DFT results

DFT (LDA) run on Fe2CoCu (Pmmm), (110) surface, 4.0 Å film finished: highest spin magnetic moment among all atomic sites = 2.465 μB
DFT-PBE run on Sn2Ge3SiN8 (Pm), neutral Sn vacancy (site 2 of 2), 28-atom cell finished: highest spin magnetic moment among all atomic sites = 0.547 μB
DFT-r2SCAN run on WSeS (P-6m2), bismuth at the sulfur position (Bi_S) (site 2 of 2), 1 in 12 finished: highest spin magnetic moment among all atomic sites = 0.245 μB
DFT-PBEsol run on CuCrF4 (1 0 0) (Cmmm), 6.8 Å film finished: highest spin magnetic moment among all atomic sites = 3.364 μB
DFT-HSE06 run on AuCrS2 (R-3m) finished: highest spin magnetic moment among all atomic sites = 3.101 μB
SCAN run on CsCrAs2Te7 (C2) finished: highest spin magnetic moment among all atomic sites = 3.151 μB
r²SCAN+rVV10 run on YScInN3 (Imm2), Hg substituting for In, under -1% of biaxial strain in the (100) plane, 1 in 5 finished: highest spin magnetic moment among all atomic sites = 0.138 μB
DFT-PBE run on Na2CoSnO4 (0 1 0) (C2/m), 4.7 Å film finished: highest spin magnetic moment among all atomic sites = 2.410 μB